crystal, symmetry, theory, result
La3AcH8, Pm-3m, r2SCAN meta-GGA, Re ε_r at 633 nm wavelength 3.5; imaginary part of the dielectric function at 633 nm 10
tetragonal MgLaGeF, "P4/nmm, no. 129", r2SCAN shifted to the HSE06 gap, static refractive index n(0) 3.86; electronic contribution to the dielectric constant 14.9; n at 589 nm 3.68; long-wavelength birefringence 0.546; birefringence at 589 nm 2.045; absorption threshold for vertical transitions at α = 1 μm⁻¹ 0.58 eV
HgH2P4O12, P21/c, r2SCAN meta-GGA, Hg 5d PDOS per atom integrated over occupied states 9.9; DOS-weighted average of E − E_VBM over occupied Hg 5d states -3.71 eV; H 1s PDOS per atom integrated over occupied states 0.4; DOS-weighted average of E − E_VBM over occupied H 1s states -8.15 eV; P 3p PDOS per atom integrated over occupied states 1.1; DOS-weighted average of E − E_VBM over occupied P 3p states -6.06 eV
monoclinic NbS3Br, "C2/m, no. 12", r2SCAN+rVV10, heat of formation -0.85 eV per atom
Li2Ni12P7, P-6, r2SCAN meta-GGA, electronic density of states at the Fermi level N(E_F) 0.52 per eV per atom
orthorhombic Mn2CrB6, "Immm, no. 71", r2SCAN meta-GGA, heat of formation -0.23 eV per atom
tetragonal IrCoBaGe2, "I-4m2, no. 119", r2SCAN meta-GGA, Ge 4s PDOS per atom integrated over occupied states 1.6; occupied Ge 4s band center relative to the Fermi level -8.98 eV; Ge 4p PDOS per atom integrated over occupied states 3.1; occupied Ge 4p band center relative to the Fermi level -3.30 eV
orthorhombic TiCdRb2S4, "Pmmn, no. 59", r2SCAN+rVV10, V/N 29.8 Å^3/atom